Computed values

compound; space group; theory; remark; energy of mixing from MgCoSb and MgPtSb in the F-43m structure [meV/atom]
Mg2CoPtSb2; P-4m2; DFT (r2SCAN); doubtful; -10.16